| Compound | Case | Functional | Remark | Arrhenius activation energy of the reaction from the adsorbed state (250 °C) [eV] | Log10 of the rate constant of the reaction from the adsorbed state in s⁻¹ (250 °C) | Log10 of the reverse rate constant in s⁻¹ (250 °C) | Arrhenius activation energy of desorption of the gaseous product (250 °C) [eV] | Log10 of the rate constant of desorption of the gaseous product in s⁻¹ (250 °C) | Log10 of the reaction probability per collision (250 °C) |
|---|---|---|---|---|---|---|---|---|---|
| OH-terminated amorphous SiO2 (4.1 OH nm⁻²) | reaction Ru(chd)(CO)3 → Ru(chd)(CO)2* + CO (Ru(chd)(CO)3 = tricarbonyl(1,3-cyclohexadiene)ruthenium) at a full inhibitor layer of bis(dimethylamino)dimethylsilane (bound by SiMe2(NMe2)2 + H* → SiC4H12N* + C2H7N; 2.1 per nm²), less one molecule per cell,, surface cell area 1.45 nm², p = 10 Pa | transition-state theory on optB88-vdW//r²SCAN+rVV10 | not checked against measurements; one patch of a glass that a learned potential made; the reference layer relaxed to a lower form; the slab has a lower form; with estimated vibrations | 1.50 | 0.1 | 10.9 | 0.29 | 10.7 | -10.5 |